Calculated properties

Measurements on SrFe12O19 (P63/mmc) find a saturation moment per atom of 0.644 μB (magnetoplumbite). With PBE+D3, we obtain for magnetoplumbite-type strontium hexaferrite (remark: D3 may have made this false) a magnetic moment of 0.6 μ_B/atom.
Experimentally, Lu (P63/mmc) has a bulk modulus of 48 GPa (293 K, adiabatic). Calculations on hcp lutetium with optB88-vdW yield a bulk modulus B_0 of 50 GPa.